Formula  Case  Method  Result
fourth transition state in the aqueous cleavage of the W-O bond of WO2(OH)-OWO2OH (a cluster model of WO3) by HF2⁻  4 further explicit waters, etchant at 1 mol/L, a path on which the metal first binds the new group; at this point: W-O breaks  ωB97M-V/SMD//B3LYP-D4  W–O(leaving group) Wiberg bond index 0.03; partial charge on the central W from IAO population analysis 2.17 e; IAO-derived partial atomic charge on the O being displaced -0.85 e
TS2 (aqueous W–O cleavage by HF2⁻, WO2(OH)-OWO2OH cluster model of WO3)  2 further explicit waters, etchant at 1 mol/L, a path on which the metal first binds the new group; at this point: W-F forms and H transfer  ωB97M-V/SMD//B3LYP-D4  W–O(leaving group) Wiberg bond index 0.62; partial charge on the central W from IAO population analysis 2.11 e; IAO-derived partial atomic charge on the O being displaced -0.82 e; Wiberg bond order (WBO) of the forming tungsten–fluorine bond 0.16